{"compound": "ZnInGaO4", "space_group": "R3m", "system": "Al on Ga's site", "method": "DD-RSH-CAM", "remark": "not converged with the cell's size; a charge may not be stable; the carriers may be the host's own", "emission FWHM at room temperature for electron capture in charge state +1 [eV]": 0.73}
{"compound": "an isolated pair of neutral In and Ta atoms", "system": "lowest electronic state found, classical scattering by the repulsive part of the potential, by centre-of-mass energy", "method": "scalar-relativistic Hartree-Fock", "remark": "not checked against measurements", "transport cross section at 100 eV [Å²]": 5.57, "transport cross section at 300 eV [Å²]": 3.53, "transport cross section at 1000 eV [Å²]": 2.03, "transport cross section at 3000 eV [Å²]": 1.14}
{"compound": "fluorine substituting for oxygen in amorphous indium gallium oxide with In:Ga = 1:5", "method": "r2SCAN", "remark": "a learned potential made the glass; not checked against measurements", "standard deviation across sites of the reaction energy ΔE for V_O (q = 0) + ½F2 → filled vacancy (q = +1) at EF = E_CBM [eV]": 0.39, "standard deviation across sites of the reaction energy ΔE for V_O (q = +2) + ½F2 → filled vacancy (q = +1) at EF = E_CBM [eV]": 0.60}
{"compound": "gaseous Co(CO)2", "system": "name: dicarbonylcobalt", "method": "CCSD(T)//ωB97X-D3(BJ)", "remark": "not checked against measurements; a ground state's spin is unsure", "adiabatic electron affinity (AEA) [eV]": 0.63, "vertical detachment energy of the anion [eV]": 0.69}
{"compound": "Ge(100)-(2×1), with one H on each dimer atom", "system": "C atom (in C6H18HfN3; bonded to 3 H and N; one of 6 alike) of the adsorbed product of the step Ge-H* + Hf(NMe2)4 → Ge-Hf(NMe2)3* + HNMe2, coverage 0.78 per nm²", "method": "r²SCAN ΔSCF on r²SCAN+rVV10 geometries", "remark": "its lab check passed, but had no case like this; the product may have lower forms", "C 1s BE (vs. E_vac of the adsorbate-free surface, one-point calibration to experiment) [eV]": 290.90}
{"compound": "atomic Cl adsorbate on Si-terminated t-MoSi2(112) with 16.9 preadsorbed Si/nm²", "system": "1.24 nm² cell", "method": "optB88-vdW//rev-vdW-DF2", "remark": "the same calculation in rev-vdW-DF2 missed its lab check on clean surfaces; the surface itself rearranges; the layer rearranges into a lower form than its reference; the layer has a lower arrangement that the search missed", "Ead (negative = bound) [eV]": -3.87, "change in adsorption energy relative to the clean surface (positive = weaker binding) [eV]": -0.10}
{"compound": "α-Al2O3", "space_group": "R-3c", "system": "Na on Al's site, in its lowest form at each charge", "method": "HSEsol", "remark": "not checked against measurements", "(0/−) charge transition level above the VBM [eV]": 1.14, "linear pressure coefficient of ε(0/-1) − E_VBM [meV/GPa]": -1, "pressure coefficient of the energy separation from the (0/-1) level up to the CBM [meV/GPa]": 51}
{"compound": "CCC(CH3)CO adsorbed on Ru(10-15)", "method": "rev-vdW-DF2", "d(C_ads–Ru_surf), shortest [angstrom]": 1.96, "d(O_ads–Ru_surf), shortest [angstrom]": 2.07, "maximum C–C bond distance in the adsorbate [angstrom]": 1.50, "C–H bond length in the adsorbate [angstrom]": 1.10, "C–O bond length in the adsorbate [angstrom]": 1.31}
{"compound": "protonolysis reaction TiF4(g) + N2H4(g) → Ti(NH2NH)F3(g) + HF(g)", "method": "transition-state theory with Eckart tunneling on ωB97M-V//ωB97X-D3(BJ)", "remark": "this method missed its lab check on rates", "log10 per-collision reaction probability (HPL, 100 °C)": -9.8, "log10 per-collision reaction probability (HPL, 200 °C)": -8.7, "log10 per-collision reaction probability (HPL, 300 °C)": -8.0, "log10 per-collision reaction probability (HPL, 400 °C)": -7.4}
{"compound": "amorphous In-Ga oxide (In:Ga = 1:2)", "system": "Ga atom (neighbours O at 1.89, 1.91 and 2.02 Å; H at 1.79 Å; nearest metal In at 2.79 Å; 1.54 Å from the defect) at an O vacancy holding one H (charge -1; as H on metal; the missing O was bonded to 2 In and 1 Ga; nearest metals Ga at 1.5 Å, In at 2.0 Å, In at 2.4 Å, Ga at 3.0 Å and Ga at 3.4 Å)", "method": "HSE06 ΔSCF on r²SCAN geometries", "remark": "not checked against measurements; a learned potential made the glass; metals trap two of the electrons, and in HSE06 such forms are almost never as stable as charge +1; without the cell's charged background, about 0.2 eV higher per unit of positive charge", "XPS chemical shift ΔEb of the Ga 2p level relative to its mean in the defect-free film [eV]": -0.45}
{"compound": "hexagonal close-packed Os", "system": "averaged over orientations, single crystal with fully diffuse surfaces", "method": "r²SCAN with spin–orbit coupling + a Boltzmann size-effect model", "electrical resistivity as a 5 nm thin film at 295 K [uOhm cm]": 14.5, "electrical resistivity as a 10 nm thin film at 295 K [uOhm cm]": 11.4, "electrical resistivity as a 20 nm thin film at 295 K [uOhm cm]": 9.83, "electrical resistivity as a 50 nm thin film at 295 K [uOhm cm]": 8.96}
{"compound": "gaseous WCl6", "system": "name: tungsten hexachloride", "method": "ωB97M-V without VV10//ωB97X-D3(BJ)", "dipole moment [D]": 0.01}